1. alpha-Y2Si2O7 (P-1): r²SCAN static dielectric constant 12.9
2. monoclinic KMgPO4 (P21/c, monoclinic): r²SCAN static dielectric constant 6.1
3. trigonal SrCa2N2 (P-3m1, trigonal): PBEsol static dielectric constant 28.0
4. tetragonal Rb2CdTiO4 (I-4, tetragonal): r²SCAN+D3(BJ) static dielectric constant 11.5
5. cubic ThRhP (F-43m, cubic): PBEsol (remark: doubtful) static dielectric constant 27.0
6. tetragonal PbLiSeF (P4/nmm, tetragonal): PBEsol static dielectric constant 51.1
7. Cs2YBiS4 (P2/m): PBEsol static dielectric constant 19.9
8. monoclinic LiCdInSe3 (Cm, monoclinic): PBEsol (remark: doubtful) static dielectric constant 9.9
9. hexagonal TiO2 (P63/mmc, hexagonal): PBEsol static dielectric constant 7.0 [lab value: TiO2 (phase not stated): static permittivity = 100 (same at 1 MHz)]
10. hexagonal InAlS3 (P63/mmc, hexagonal), -2% biaxial strain in the (10-10) plane: PBEsol (remark: doubtful) static dielectric constant 24.3
11. tetragonal LiLa2AgO2S2 (P-4m2, tetragonal): PBEsol static dielectric constant 19.3
12. trigonal MgCdSe2 (P3m1, trigonal): PBEsol (remark: doubtful) static dielectric constant 8.8
13. AuGaS2 (P42/m): PBEsol static dielectric constant 5.8
14. monoclinic La4AlSiNO8 (P21/c, monoclinic): PBEsol static dielectric constant 15.8
15. trigonal NaAcFeH6 (P3m1, trigonal): PBEsol (remark: doubtful) static dielectric constant 15.9
16. trigonal LaBiGeN2O2 (P3m1, trigonal): PBEsol static dielectric constant 22.4